Simulation summary

DD-PBE0 on HSE06 geometries predicts that Si on C's site next to interstitial H in 4H-SiC (space group P63mc) (4H polytype, charge 0, spin 1/2, on the hexagonal site of C, about Cs symmetry, nucleus: Si with 3 C at 1.85 to 1.88 Å and 1 Si at 2.19 Å, 3.81 Å from the atom with the most spin) (remark: this charge is never the stable one) has a local spin population from Voronoi analysis of 0.135 electrons.

HSE gives a zirconium-for-hafnium substitution in monoclinic hafnia (space group P2_1/c, #14) (charge -1, spin 1/2, about C1 symmetry, nucleus: Zr with 7 O at 2.11 to 2.30 Å, part of the defect and with the most spin) a local spin population from Voronoi analysis of 0.440 electrons, a site-projected net spin of s character (PAW sphere) of 0.033 electrons, a local p-channel spin population (PAW-sphere projection) of -0.001 electrons, a d-orbital spin population in the atom's PAW sphere of 0.332 electrons and a f-projected spin magnetization within the atom's PAW sphere of 0.001 electrons.

r²SCAN on HSE06 geometries predicts that a pair made of the hydrogen interstitial and a missing nitrogen atom in β-silicon nitride (charge -1, spin 1/2, on the N site with 3 Si at a mean 1.74 Å, about C1 symmetry, nucleus: Si with 4 N at 1.73 to 1.74 Å, 3.08 Å from the atom with the most spin) (remark: this charge is never the stable one) has a local spin population from Voronoi analysis of 0.016 electrons.

PBEsol on HSE06 geometries predicts that a germanium-for-silicon substitution in low quartz (silica) (charge -1, spin 1/2, about C1 symmetry, nucleus: Si with 4 O at 1.60 to 1.64 Å, 2.97 Å from the atom with the most spin) (remark: a lower, rearranged state exists) has a local spin population from Voronoi analysis of 0.006 electrons.

HSE gives a vacancy of O next to a vacancy of O in monoclinic ZrO2 (space group P21/c) (charge -1, spin 1/2, on the O site with 4 Zr at a mean 2.21 Å and the O site with 4 Zr at a mean 2.21 Å, about Ci symmetry, nucleus: Zr with 5 O at 2.06 to 2.26 Å, with the most spin, mean of 2 alike) a local spin population from Voronoi analysis of 0.286 electrons, a site-projected net spin of s character (PAW sphere) of 0.017 electrons, a local p-channel spin population (PAW-sphere projection) of 0.004 electrons, a d-orbital spin population in the atom's PAW sphere of 0.135 electrons and a f-projected spin magnetization within the atom's PAW sphere of 0.001 electrons.

DD-PBE0 on HSE06 geometries predicts that a pair made of the nitrogen interstitial and tin at a substitutional site in silicon-I (charge 0, spin 1/2, about Cs symmetry, nucleus: Si with 1 N at 1.73 Å and 3 Si at 2.29 to 2.65 Å, with the most spin) (remark: sensitive to the k-mesh) has a local spin population from Voronoi analysis of 0.321 electrons.

PBEsol on HSE06 geometries predicts that a vacancy of O in Si2N2O (space group Cmc21) (charge -1, spin 1/2, about C1 symmetry, nucleus: Si with 1 O at 1.64 Å and 3 N at 1.72 to 1.74 Å, 3.18 Å from the atom with the most spin) has a local spin population from Voronoi analysis of 0.014 electrons.

r²SCAN on HSE06 geometries predicts that a pair made of a missing silicon atom and a phosphorus-for-germanium substitution in zinc-blende SiGe (space group F-43m, #216) (an ordered alloy, charge 0, spin 1/2, about Cs symmetry, nucleus: Si with 4 Ge at 2.40 to 2.41 Å, 6.1 Å from the atom with the most spin, mean of 2 alike) has a local spin population from Voronoi analysis of 0.019 electrons.

DD-PBE0 on HSE06 geometries gives a vacancy of Ga in zinc-blende GaP (space group F-43m) (charge 0, spin 3/2, about Td symmetry, nucleus: Ga with 4 P at 2.36 to 2.38 Å, 2.36 Å from the atom with the most spin, mean of 12 alike) a local spin population from Voronoi analysis of 0.016 electrons.

DD-PBE0 on HSE06 geometries predicts that interstitial Ti in wurtzite GaN (space group P63mc) (charge +2, spin 1, about C3v symmetry, nucleus: Ti with 6 N at 2.12 to 2.34 Å and 6 Ga at 2.34 to 2.65 Å, part of the defect and with the most spin) has a local spin population from Voronoi analysis of 1.421 electrons.

DD-PBE0 on HSE06 geometries predicts that an oxygen divacancy in A-lanthana (charge -2, spin 1, on the O site with 6 La at a mean 2.73 Å and the O site with 4 La at a mean 2.39 Å, about Cs symmetry, nucleus: La with 6 O at 2.38 to 2.85 Å, 3.69 Å from the atom with the most spin) has a local spin population from Voronoi analysis of 0.084 electrons.

r²SCAN on HSE06 geometries gives a pair made of the hydrogen interstitial and the hydrogen interstitial in zircon-type hafnium silicate (charge -1, spin 1/2, about C2 symmetry, nucleus: O with 1 Si at 1.64 Å and 2 Hf at 2.12 to 2.31 Å, 1.98 Å from the atom with the most spin, mean of 2 alike) (remark: this charge is never the stable one) a local spin population from Voronoi analysis of 0.049 electrons.